Calculations on FeSbO3 (P2/c) with DFT-r2SCAN yield a density of 4.82 g cm⁻³, a decomposition energy (negative if stable) of 52 meV per atom and an atomization energy per atom of 4.64 eV atom⁻¹. Calculations on NiAlBO4 (Pnma) with r2SCAN+U yield a shear modulus μ of 123 GPa and a Young's modulus of elasticity of 308 GPa. Calculations on Cr2ClF5 (C2) with r2SCAN+U yield a ΔH_f of -2.7 eV atom⁻¹. With DFT-HSE06, we obtain for Cu3AlS3 (P-31m) an average volume per atom of 16 A^3/atom. With DFT-r2SCAN, we obtain for Na3Cr4O8 (R3m) a ΔH_f of -2.2 eV atom⁻¹. With r2SCAN+rVV10, we obtain for AuF5 (C2/c) a ΔH_f of -0.9 eV atom⁻¹. With r2SCAN+D4, we obtain for C2SbH7 (Pmn21) an average volume per atom of 12 A^3/atom. Experimentally, KI (Fm-3m) has a cohesive energy of 125.1 kcal/mol. Experimentally, KI (cubic, Fm-3m) has a density of 3.12 g/cm³ (298 K). Calculations on KI (P63/mmc) with r2SCAN+rVV10 yield a density of 2.56 g cm⁻³, a decomposition energy (negative if stable) of 94 meV per atom and an atomization energy per atom of 2.79 eV atom⁻¹. With LAK, we obtain for LiSrP (P63/mmc) a calculated bandgap of 2.0 eV. With a learned potential, which relaxed it where DFT didn't, we obtain for Hf4Ti2SbAs2 (I-4m2) an average atomic volume at the MLIP-relaxed geometry of 18.68 A^3/atom, a formation energy E_f from a purely MLIP-based relaxation of -0.809 eV atom⁻¹ and a MLIP hull distance at the MLIP-optimized geometry of 53 meV per atom. With DFT-PBEsol, we obtain for Sc4Ta3N5 (P-3m1) a smallest principal plasma frequency of 1.61 eV, a max. eigenvalue of the ω_p tensor of 3.31 eV, a √⟨v_F²⟩ of 4.22 10⁵ m/s, a ρλ of 27.0 10⁻¹⁶ Ω m², a resistivity × electron MFP, best axis of 20.2 10⁻¹⁶ Ω m² and a worst-axis ρλ product of 82.3 10⁻¹⁶ Ω m². Calculations on Co2GaAl4 (Cmcm) with DFT-r2SCAN yield a net spin moment of 0.0 Bohr magnetons per atom. Calculations on CuNiF6 (R32) with r2SCAN+U yield a ΔH_f of -1.7 eV atom⁻¹. With DFT-r2SCAN, we obtain for ordered Hg0.5Zn0.5O (I-4m2) a net spin moment of 0.0 Bohr magnetons per atom. Calculations on Tl2AgGaF6 (Fm-3m) with DFT-r2SCAN yield a net spin moment of 0.0 Bohr magnetons per atom. Calculations on Cs2AuBi (Cmcm) with mBJ yield a calculated difference between the lowest direct gap and the fundamental band gap in mBJ of 0.12 eV. With r2SCAN+D3, we obtain for Bi3SbTe3 (R3m) a ΔH_f of -0.2 eV atom⁻¹. With DFT-r2SCAN, we obtain for TiTa2N2 (R-3m) a net spin moment of 0.0 Bohr magnetons per atom. Calculations on SmZnSb2 (P4/nmm) with DFT-r2SCAN yield an average volume per atom of 25 A^3/atom. Calculations on Be(H2PO2)(OH) (I212121) with DFT-PBE yield a ΔH_f of -1.4 eV atom⁻¹. With r2SCAN+U+rVV10, we obtain for Cs2MnCl4 (I4/mmm) a net spin moment of 0.0 Bohr magnetons per atom. Experimentally, YSb (Fm-3m) has a formation enthalpy of -50 kcal/mol (NaCl type) and a cohesive energy of 911 kJ/mol (heats of formation). Calculations on B1 YSb with the RPA on formation and cohesion (on PBEsol's orbitals) yield a RPA formation energy of -1.33 eV atom⁻¹ and a cohesive energy E_coh from ACFDT-RPA of 4.70 eV atom⁻¹. With AMSET in r2SCAN with spin-orbit coupling, we obtain for CsZnAs (P63/mmc) (temperature: 300, carriers: electrons, doping: 19) an electron mobility at 300 K (AMSET) of 65 cm²/(V s) and an n-type Seebeck coefficient S (10¹⁹ cm⁻³, 300 K, AMSET) of -285 uV/K. With r2SCAN+rVV10, we obtain for PbBrCl (Imma) a net spin moment of 0.0 Bohr magnetons per atom. Calculations on Lu3SeSF5 (P63mc) with DFT-HSE06 yield a calculated smallest direct gap of 3.57 eV. In experiments on ReO2 (P21/c), the density is 11.4 g/cm³ (distorted rutile). With DFT-r2SCAN, we obtain for monoclinic ReO2 (P21/c) a density of 11.14 g cm⁻³, a decomposition energy (negative if stable) of 86 meV per atom, an atomization energy per atom of 5.97 eV atom⁻¹ and a N(E_F) of 0.09 per eV per atom. Calculations on K2SiSe3 (C2/m) with DFT-HSE06 yield a calculated smallest direct gap of 2.91 eV. With r2SCAN+rVV10 with independent particles and HSE06's gap, at long wavelengths, we obtain for LuAlSe3 (Pnma) (gap: HSE06, wavelength: 589, thickness: 500) a static refractive index in the independent-particle approximation of 2.39 and an IPA birefringence Δn(0) in the static limit of 0.094. With DFT-HSE06, we obtain for ordered ZnSe0.25S0.75 (P-43m) a net spin moment of 0.0 Bohr magnetons per atom. Calculations on CsTcP (P4/nmm) with r2SCAN linear response, Monte Carlo yield a T_N (linear response) of 99 K. Calculations on Rb2CuAuBr6 (C2/m) with HSEsol yield a calculated smallest direct gap of 1.39 eV, a calculated E_g (with SOC) of 1.35 eV, a density of 4.77 g cm⁻³ and a decomposition energy (negative if stable) of 4 meV per atom. With DFT-r2SCAN, we obtain for Mn3Rh4As (R-3m) a density of 9.68 g cm⁻³, a decomposition energy (negative if stable) of -5 meV per atom, an atomization energy per atom of 4.79 eV atom⁻¹ and a N(E_F) of 0.19 per eV per atom.